Within r2SCAN, KLiCdO₂ (C2/m, #12) is found to have a mean distance from the K site to its 8 nearest neighbours of 2.878 Å.